Simulation summary

When electron carriers in CdB$_{2}$H$_{8}$ in #102 is calculated with r2SCAN + spin-orbit coupling, the highest power factor normalised by the relaxation time at 300 K with a Seebeck coefficient of magnitude no less than 100 microvolts per K is 2.7 ×10¹⁰ W/(m K² s) and the highest power factor normalised by the relaxation time at 600 K with a Seebeck coefficient of magnitude no less than 100 microvolts per K is 11 ×10¹⁰ W/(m K² s).
When electrons in BaAs2F8 in C2/m is calculated with HSE06 + spin-orbit coupling, the thermoelectric power (TEP) at 300 K with doping of 1e+18 per cubic centimetre is -629 μV/K, the thermoelectric power (TEP) at 300 K with doping of 1e+19 per cubic centimetre is -431 μV/K, the thermoelectric power (TEP) at 300 K with doping of 1e+20 per cubic centimetre is -239 μV/K and the thermoelectric power (TEP) at 300 K with doping of 1e+21 per cubic centimetre is -77 μV/K.
We ran r2SCAN+U on AgNiAlF6 in P-31c and found that its centroid of the Ag-projected phonon DOS is 83 cm-1, its centroid of the Ni-projected phonon DOS is 233 cm-1, its centroid of the Al-projected phonon DOS is 453 cm-1 and its centroid of the F-projected phonon DOS is 325 cm-1.
When CsZn4(BO3)(PO4)2 in P21/m is calculated with r²SCAN (remark: without LO-TO splitting), the highest Γ-point phonon frequency is 1322 cm-1.